Cl-covered Si(111), reaction SiH3(g) + Cl* → SiH3Cl(g) (abstraction by a radical) at a surface Si atom, 1.15 nm² cell
functional: transition-state theory on HSE06-D3(BJ)//r2SCAN+rVV10 with a ωB97M-V cluster correction
remark: r2SCAN+rVV10 missed its lab check on barriers; a barrierless path may exist
log10 reaction rate (s⁻¹ per free site, from the gas, 1 Torr, 400 °C): 2.7
log10 reaction rate (s⁻¹ per free site, from the gas, 1 Torr, 600 °C): 3.1
log10 reaction rate (s⁻¹ per free site, from the gas, 1 Torr, 800 °C): 3.4
log10 reaction rate (s⁻¹ per free site, from the gas, 1 Torr, 1000 °C): 3.6

(0001) face of alpha-quartz SiO2 bearing 9.7 fluorine atoms per square nanometer, etch step (*O)2SiF2 + CHF3(g) → (*O)SiF3 + *OCHF2 (CHF3 breaking the Si-O back bond), simulation box with 1.44 nm² in-plane area
functional: transition-state theory on HSE06-D3(BJ)//r2SCAN+rVV10 with a CCSD(T) cluster correction
remark: r2SCAN+rVV10 missed its lab check on barriers
log10 reaction rate (s⁻¹ per free site, from gas, 1 Torr, 25 °C): -53.1
log10 reaction rate (s⁻¹ per free site, from gas, 1 Torr, 250 °C): -29.9
log10 reaction rate (s⁻¹ per free site, from gas, 1 Torr, 600 °C): -17.4
log10 of the rate constant in s⁻¹ for reaction from the adsorbed state at 25 °C: -44.5

β-Si3N4(0001) with 6.0 NH2 and 6.0 NH per nm², reaction N-AlMeCl* + NH3 → N-AlCl(NH2)* + CH4 (co-reactant's ligand exchange; following N-H* + AlMe2Cl → N-AlMeCl* + CH4; the grafted Al is bonded to one N and two NH2 of the surface), 1.50 nm² cell
functional: transition-state theory on r2SCAN+rVV10
remark: this method missed its lab check on barriers
base-10 logarithm of the per-site rate (s⁻¹, per free site) of barrier crossing from the gas at 1 Torr and 100 °C: -9.9
base-10 logarithm of the per-site rate (s⁻¹, per free site) of barrier crossing from the gas at 1 Torr and 200 °C: -7.0
base-10 logarithm of the per-site rate (s⁻¹, per free site) of barrier crossing from the gas at 1 Torr and 300 °C: -5.2
base-10 logarithm of the per-site rate (s⁻¹, per free site) of barrier crossing from the gas at 1 Torr and 400 °C: -3.8
log10 of the rate constant in s⁻¹ from the adsorbed state at 100 °C: -5.0
log10 of the rate constant in s⁻¹ from the adsorbed state at 200 °C: -1.2

Ge(111)-F surface, reaction H2(g) + F* → H* + HF(g) (exchange with a surface group; the two bonds swap partners) at a surface Ge atom, slab model with a 1.25 nm² lateral cell
functional: transition-state theory on HSE06-D3(BJ)//r2SCAN+rVV10 with a CCSD(T) cluster correction
remark: not checked against measurements
base-10 logarithm of the per-site rate (s⁻¹, per free site) of barrier crossing from the gas at 1 Torr and 300 °C: -12.3
base-10 logarithm of the per-site rate (s⁻¹, per free site) of barrier crossing from the gas at 1 Torr and 400 °C: -9.9
base-10 logarithm of the per-site rate (s⁻¹, per free site) of barrier crossing from the gas at 1 Torr and 500 °C: -8.1

clean Ge(001)-(2×1), reaction GeH4(g) → GeH3* + H* (dissociative adsorption; GeH3 goes to the Ge atom and H to the Si atom) at the two atoms of one dimer (bare Ge and bare Si), slab model with a 2.56 nm² lateral cell
functional: transition-state theory on r2SCAN+rVV10
remark: this method missed its lab check on barriers
base-10 logarithm of the per-site rate (s⁻¹, per free site) of barrier crossing from the gas at 1 Torr and 300 °C: 2.5
base-10 logarithm of the per-site rate (s⁻¹, per free site) of barrier crossing from the gas at 1 Torr and 400 °C: 2.6
base-10 logarithm of the per-site rate (s⁻¹, per free site) of barrier crossing from the gas at 1 Torr and 500 °C: 2.7
log10 of the rate constant in s⁻¹ from the adsorbed state at 300 °C: 8.7
log10 of the rate constant in s⁻¹ from the adsorbed state at 400 °C: 9.2
log10 of the rate constant in s⁻¹ from the adsorbed state at 500 °C: 9.6

H-covered 4H-SiC(0001) with bilayer steps, apart from the reacting sites, reaction PH3(g) → PH2* + H* (dissociative adsorption; PH2 goes to the Si atom and H to the C atom) at an atom of a step's edge and a top atom bonded to it (bare C and bare Si), slab model with a 2.62 nm² lateral cell
functional: transition-state theory on HSE06-D3(BJ)//r2SCAN+rVV10
remark: r2SCAN+rVV10 missed its lab check on barriers
base-10 logarithm of the per-site rate (s⁻¹, per free site) of barrier crossing from the gas at 1 Torr and 1100 °C: 4.5
base-10 logarithm of the per-site rate (s⁻¹, per free site) of barrier crossing from the gas at 1 Torr and 1350 °C: 4.3
base-10 logarithm of the per-site rate (s⁻¹, per free site) of barrier crossing from the gas at 1 Torr and 1600 °C: 4.2
log10 of the rate constant in s⁻¹ from the adsorbed state at 1100 °C: 10.2
log10 of the rate constant in s⁻¹ from the adsorbed state at 1350 °C: 10.5
log10 of the rate constant in s⁻¹ from the adsorbed state at 1600 °C: 10.8